Compound & System & Method & Remark & ΔE$_f$(min) + ΔE$_m$(long-range) for charge state +1 [eV] \\
\hline
interstitial H in a non-crystalline In-Al-Zn mixed oxide (In:Al:Zn = 3:1:2 by moles of metal) & number of atoms: 154, sample index: 4, Fermi level: CBM, reference: ½H$_2$ & DD-PBE0 & a learned potential made the glass; the activation energy is too high, to judge by measurements on In-Ga-Zn oxides & 0.56 \\
interstitial H in amorphous In-Zn oxide (In:Zn = 2:1) & 168-atom sample no. 3, Fermi level at the conduction band minimum, against ½H2 & HSE06 & a learned potential made the glass; the activation energy is too high, to judge by measurements & -0.26 \\
interstitial hydrogen in amorphous indium zinc oxide (In:Zn = 5:1) & number of atoms: 174, sample index: 5, Fermi level: CBM, reference: ½H$_2$ & HISS & a learned potential made the glass; the activation energy is too high, to judge by measurements & 0.07 \\
interstitial H in a non-crystalline In-Sn-Zn mixed oxide (In:Sn:Zn = 3:1:2 by moles of metal) & number of atoms: 145, sample index: 6, Fermi level: CBM, reference: ½H$_2$ & r2SCAN & a learned potential made the glass; the activation energy is too high, to judge by measurements on In-Ga-Zn oxides & -0.20 \\